| Crystal | Symmetry | Theory | Remark | Intrinsic (phonon-limited) resistivity ρ at 295 K [μΩ·cm] | Intrinsic (phonon-limited) resistivity ρ at 373 K [μΩ·cm] |
|---|---|---|---|---|---|
| ZrP | Fm-3m | r2SCAN + SOC + Boltzmann transport | the same calculation in r2SCAN missed its lab check | 27.8 | 35.5 |
| L21 AlScAu2 | - | PBEsol + Boltzmann transport | the same calculation in r2SCAN missed its lab check; the phonons aren't converged; the lattice has imaginary phonons at 295 K in one or more functionals | 39.1 | 48.7 |
| L12 Ru3Nb | - | r2SCAN + SOC + Boltzmann transport | the same calculation in r2SCAN missed its lab check | 13.2 | 17.1 |